Simulation summary

| compound | functional | remark | adsorption free energy in the harmonic approximation at 200 °C and 10 Pa [eV] | adsorption free energy in the harmonic approximation at 300 °C and 10 Pa [eV] | adsorption free energy in the harmonic approximation at 400 °C and 10 Pa [eV] |
|---|---|---|---|---|---|
| SiF$_3$N(CH$_3$)$_2$* on Si-terminated NbSi$_2$(10-12) | r2SCAN+rVV10//rev-vdW-DF2 | the same calculation in rev-vdW-DF2 missed its lab check on binding energies | 0.71 | 0.97 | 1.23 |